Compound; System; Method; Remark; Log10 of the net rate per site in s⁻¹, ignoring competing reactions (150 °C); Log10 of the net rate per site in s⁻¹, ignoring competing reactions (250 °C); Log10 of the net rate per site in s⁻¹, ignoring competing reactions (350 °C); Log10 of the net rate per site in s⁻¹, ignoring competing reactions (450 °C)
a-SiO2 with an OH site density of 4.1 sites/nm²; "reaction CH3O3S* + H* → MeSO3H at a full inhibitor layer of methanesulfonic acid (bound by MeSO3H + OH* → CH3SO3* + H2O; 3.4 per nm²), surface cell area 1.45 nm²"; transition-state theory on HSE06-D3(BJ)//r2SCAN+rVV10; "r2SCAN+rVV10 missed its lab check on layers' densities and losses; one patch of a glass that a learned potential made; the adsorbed product is no minimum; the loss may only thin the layer; the products lie above the transition state; the slab has a lower form"; -6.8; -2.0; 1.2; 3.5